r2SCAN predicts that the Y-Pd-In compound YPdIn (P-62m, #189) has a logarithmic mean energy of the phonons that couple in r2SCAN of 11.3 meV, a London penetration depth without defects in r2SCAN of 69 nm, a coherence length without defects of 70 nm, a spread of the superconducting gap over the Fermi surface in r2SCAN of 39 % and a product of λ and the phonons' mean square energy in r2SCAN of 133 meV².
r2SCAN predicts that Nb6ZnTe (Pm-3) has a logarithmic mean energy of the phonons that couple in r2SCAN of 16.2 meV, a London penetration depth without defects in r2SCAN of 83 nm, a coherence length without defects in r2SCAN of 15 nm, a spread of the superconducting gap over the Fermi surface in r2SCAN of 33 % and a product of λ and the phonons' mean square energy in r2SCAN of 326 meV².
r2SCAN gives CdI2-type RhTe$_2$ a logarithmic mean energy of the phonons that couple in r2SCAN of 8.6 meV, a London penetration depth without defects in r2SCAN of 54 nm, a coherence length without defects in r2SCAN of 112 nm, a spread of the superconducting gap over the Fermi surface in r2SCAN of 39 % and a product of λ and the phonons' mean square energy in r2SCAN of 133 meV².
r2SCAN predicts that Pt6ZnGa (Fm-3m) has a logarithmic mean energy of the phonons that couple in r2SCAN of 8.6 meV, a London penetration depth without defects in r2SCAN of 49 nm, a coherence length without defects in r2SCAN of 159 nm, a spread of the superconducting gap over the Fermi surface in r2SCAN of 31 %, a product of λ and the phonons' mean square energy in r2SCAN of 82 meV² and a thermodynamic critical field at 0 K of 33 mT.
r2SCAN gives K2AcNb2O7 (I4/mmm) a logarithmic mean energy of the phonons that couple in r2SCAN of 33.6 meV and a product of λ and the phonons' mean square energy in r2SCAN of 783 meV².
r2SCAN gives SnAs (tin arsenide) (I4mm, #107) a logarithmic mean energy of the phonons that couple in r2SCAN of 12.5 meV, a London penetration depth without defects in r2SCAN of 32 nm, a coherence length without defects in r2SCAN of 7229 nm and a product of λ and the phonons' mean square energy in r2SCAN of 85 meV².
r2SCAN predicts that LaRu$_2$In$_2$B (lanthanum ruthenium indium boride) (P4/mmm, #123) has a logarithmic mean energy of the phonons that couple in r2SCAN of 12.5 meV and a product of λ and the phonons' mean square energy of 73 meV².
r2SCAN gives Ti$_6$CuGe (titanium copper germanide) (Pm-3, #200) a logarithmic mean energy of the phonons that couple in r2SCAN of 21.7 meV and a product of λ and the phonons' mean square energy in r2SCAN of 135 meV².
r2SCAN predicts that CuSn$_3$As$_4$ (copper tin arsenide) (P-43m, #215) has a logarithmic mean energy of the phonons that couple in r2SCAN of 9.0 meV, a London penetration depth without defects in r2SCAN of 71 nm, a coherence length without defects in r2SCAN of 249 nm, a spread of the superconducting gap over the Fermi surface in r2SCAN of 40 % and a product of λ and the phonons' mean square energy in r2SCAN of 129 meV².
r2SCAN predicts that the Lu-Ru-Zn compound Lu$_2$RuZn (Fm-3m, #225) has a logarithmic mean energy of the phonons that couple in r2SCAN of 11.4 meV and a product of λ and the phonons' mean square energy of 59 meV².
r2SCAN predicts that antiperovskite Ti3InC (Pm-3m) has a logarithmic mean energy of the phonons that couple in r2SCAN of 21.8 meV, a product of λ and the phonons' mean square energy in r2SCAN of 236 meV² and a thermodynamic critical field at 0 K of 0 mT.
r2SCAN gives the Ra-Au compound Ra$_3$Au$_2$ (P4/mbm, #127) a logarithmic mean energy of the phonons that couple in r2SCAN of 4.7 meV and a product of λ and the phonons' mean square energy of 6 meV².
r2SCAN gives CeIrPt$_4$Si (cerium iridium platinum silicide) (P4/mmm, #123) a logarithmic mean energy of the phonons that couple in r2SCAN of 12.4 meV and a product of λ and the phonons' mean square energy of 53 meV².
r2SCAN gives SrPtSb-type BaPtAs a logarithmic mean energy of the phonons that couple in r2SCAN of 8.5 meV, a London penetration depth without defects in r2SCAN of 61 nm, a coherence length without defects in r2SCAN of 97 nm, a spread of the superconducting gap over the Fermi surface in r2SCAN of 39 % and a product of λ and the phonons' mean square energy in r2SCAN of 92 meV².
r2SCAN predicts that Na2AgSn (F-43m) has a logarithmic mean energy of the phonons that couple in r2SCAN of 7.9 meV, a London penetration depth without defects in r2SCAN of 46 nm, a coherence length without defects in r2SCAN of 2785 nm and a product of λ and the phonons' mean square energy in r2SCAN of 43 meV².
r2SCAN gives CaSiH (R-3m, #166) a logarithmic mean energy of the phonons that couple in r2SCAN of 27.4 meV and a product of λ and the phonons' mean square energy in r2SCAN of 741 meV².
r2SCAN gives the Mg-Hg compound MgHg$_2$ (I4/mmm, #139) a logarithmic mean energy of the phonons that couple in r2SCAN of 5.1 meV, a London penetration depth without defects in r2SCAN of 36 nm, a coherence length without defects in r2SCAN of 1121 nm, a spread of the superconducting gap over the Fermi surface in r2SCAN of 57 %, a product of λ and the phonons' mean square energy in r2SCAN of 49 meV² and a thermodynamic critical field at 0 K of 6 mT.
r2SCAN gives CuCo2S4 (Fd-3m) a logarithmic mean energy of the phonons that couple in r2SCAN of 22.0 meV, a London penetration depth without defects in r2SCAN of 95 nm, a coherence length without defects in r2SCAN of 105 nm, a spread of the superconducting gap over the Fermi surface in r2SCAN of 15 % and a product of λ and the phonons' mean square energy in r2SCAN of 430 meV².
r2SCAN predicts that LuThNH$_3$ (P3m1, #156) has a logarithmic mean energy of the phonons that couple in r2SCAN of 15.7 meV, a London penetration depth without defects of 88 nm, a coherence length without defects in r2SCAN of 7 nm, a spread of the superconducting gap over the Fermi surface in r2SCAN of 21 % and a product of λ and the phonons' mean square energy in r2SCAN of 2550 meV².
r2SCAN gives Li$_2$Ti$_4$N$_5$ (lithium titanium nitride) (P-3m1, #164) a logarithmic mean energy of the phonons that couple in r2SCAN of 26.5 meV, a London penetration depth without defects in r2SCAN of 65 nm, a coherence length without defects in r2SCAN of 18 nm, a spread of the superconducting gap over the Fermi surface in r2SCAN of 23 %, a product of λ and the phonons' mean square energy in r2SCAN of 1236 meV² and a depairing current density without defects of 134 MA/cm².
r2SCAN predicts that the Ba-Pd compound Ba$_2$Pd (R-3m, #166) has a logarithmic mean energy of the phonons that couple in r2SCAN of 6.1 meV and a product of λ and the phonons' mean square energy in r2SCAN of 7 meV².
r2SCAN gives ScPdIn (P-62m) a logarithmic mean energy of the phonons that couple in r2SCAN of 11.8 meV, a London penetration depth without defects in r2SCAN of 71 nm, a coherence length without defects of 778 nm and a product of λ and the phonons' mean square energy in r2SCAN of 113 meV².
r2SCAN gives the Sr-Au-Al compound SrAuAl (P2$_1$3, #198) a logarithmic mean energy of the phonons that couple in r2SCAN of 10.1 meV and a product of λ and the phonons' mean square energy of 51 meV².
r2SCAN predicts that NaScRhH$_6$ (sodium scandium rhodium hydride) (F-43m, #216) has a logarithmic mean energy of the phonons that couple in r2SCAN of 36.5 meV, a London penetration depth without defects in r2SCAN of 86 nm, a coherence length without defects in r2SCAN of 236 nm, a spread of the superconducting gap over the Fermi surface in r2SCAN of 38 % and a product of λ and the phonons' mean square energy in r2SCAN of 2772 meV².
r2SCAN gives MgZr6CdAl2 (Cmmm) a logarithmic mean energy of the phonons that couple in r2SCAN of 15.1 meV, a London penetration depth without defects in r2SCAN of 91 nm, a coherence length without defects of 123 nm, a spread of the superconducting gap over the Fermi surface in r2SCAN of 47 % and a product of λ and the phonons' mean square energy in r2SCAN of 174 meV².
r2SCAN gives the La-Dy-Al compound La$_5$DyAl$_2$ (P2$_1$/m, #11) a logarithmic mean energy of the phonons that couple in r2SCAN of 7.7 meV, a London penetration depth without defects in r2SCAN of 143 nm, a coherence length without defects of 33 nm, a spread of the superconducting gap over the Fermi surface in r2SCAN of 22 % and a product of λ and the phonons' mean square energy in r2SCAN of 90 meV².
r2SCAN gives potarite (PdHg) (P4/mmm) a logarithmic mean energy of the phonons that couple in r2SCAN of 9.5 meV and a product of λ and the phonons' mean square energy in r2SCAN of 20 meV².
r2SCAN predicts that Ba$_2$Al$_2$GeSi (P-6m2, #187) has a logarithmic mean energy of the phonons that couple in r2SCAN of 7.0 meV, a London penetration depth without defects in r2SCAN of 91 nm, a coherence length without defects in r2SCAN of 29 nm, a spread of the superconducting gap over the Fermi surface in r2SCAN of 26 % and a product of λ and the phonons' mean square energy in r2SCAN of 179 meV².
r2SCAN predicts that B1 ZrN has a logarithmic mean energy of the phonons that couple in r2SCAN of 29.4 meV, a London penetration depth without defects in r2SCAN of 30 nm, a coherence length without defects in r2SCAN of 56 nm, a spread of the superconducting gap over the Fermi surface in r2SCAN of 46 % and a product of λ and the phonons' mean square energy in r2SCAN of 1221 meV².
r2SCAN predicts that the K-Pt-Tl compound KPtTl (Pnma, #62) has a logarithmic mean energy of the phonons that couple in r2SCAN of 7.1 meV and a product of λ and the phonons' mean square energy of 20 meV².
r2SCAN gives Cs$_2$AgPbBr$_2$Cl$_4$ (I4/mmm, #139) a logarithmic mean energy of the phonons that couple in r2SCAN of 9.6 meV, a London penetration depth without defects in r2SCAN of 106 nm, a coherence length without defects in r2SCAN of 2814 nm and a product of λ and the phonons' mean square energy in r2SCAN of 75 meV².
r2SCAN gives Ti$_6$In$_2$H (titanium indium hydride) (P-3m1, #164) a logarithmic mean energy of the phonons that couple in r2SCAN of 17.6 meV, a London penetration depth without defects in r2SCAN of 111 nm, a coherence length without defects of 77 nm, a spread of the superconducting gap over the Fermi surface in r2SCAN of 56 % and a product of λ and the phonons' mean square energy in r2SCAN of 403 meV².